Calculated properties

formula & space group & system & method & work function [eV] \\
\hline
HfTe2 & P-3m1 & sheet, 1 layer & vdW-DF-cx & 4.82 \\